Formula; Symmetry; Case; Method; Remark; Result
AgLiAl₂Se₄ (silver lithium aluminum selenide); I-4; -; WC; -; calculated bandgap energy 2.0 eV
CsRbS2; Imm2; -; DFT-PBEsol; -; "hole effective mass (harmonic mean over directions) 2.182 m0; Hill-averaged shear modulus GH 4.67 GPa; Young's modulus (Voigt–Reuss–Hill average) 12.67 GPa; VRH Poisson's ratio 0.356; aggregate compressional wave velocity VP 2.628 km s⁻¹"
ordered CuIn₀.₅Al₀.₅TeSe; P1; -; DFT-HSE06; -; calculated direct band gap 1.470 eV
Ca₂TlIO₆; R3; -; MACE-MPA-0 (machine-learned potential); -; "Hill-averaged shear modulus GH 28.34 GPa; Young's modulus (Voigt–Reuss–Hill average) 76.04 GPa; elastic stiffness c11 125.7 GPa; elastic stiffness c12 67.92 GPa; elastic stiffness c13 56.82 GPa; elastic stiffness c33 109.2 GPa"
MgSe (magnesium selenide); R3m; under uniaxial strain of +1% in the [1-100] direction; DFT-r2SCAN; -; static dielectric constant ε0 7
Sc-Pt-Zn compound ScPt₂Zn; I4/mmm; under uniaxial strain of -0.75% in the [100] direction; optB86b-vdW; -; "mean density of states in a window of roughly ±0.2 eV centred on EF 0.294 states/eV per atom; Fermi-surface average of vF 7.323 10⁵ m/s"
YCuMnGe₂ (yttrium copper manganese germanide); I-4m2; -; DFT (LDA); -; magnetic moment 0.6 Bohr magnetons per atom
SrLa₂SnO₆ (strontium lanthanum tin oxide); R-3; -; DFT-r2SCAN; -; "lattice constant a 6.122 Å; length of lattice vector c 14.45 Å; density 6.162 g/cm³; average nearest-neighbor distance 2.173 Å; shortest bond length from Sr to its first coordination sphere 2.458 Å; longest Sr bond length in the first coordination shell 2.458 Å"
TiWS₂Se₂; P-3m1; at 6 gigapascals; r2SCAN+D3(BJ); without LO-TO splitting; highest phonon wavenumber at q = 0 (without LO–TO splitting) 395 cm⁻¹
IrGeTe4; P-1; -; DFT-PBEsol; -; calculated bandgap energy 0.0 eV
GePbSi₃C₄Sn; P1; -; DFT-HSE06; -; volume 14 Å³ per atom
CdAlBiTe (cadmium aluminum bismuth telluride); R3m; -; DFT-r2SCAN; without LO-TO splitting; highest phonon wavenumber at q = 0 (without LO–TO splitting) 297 cm⁻¹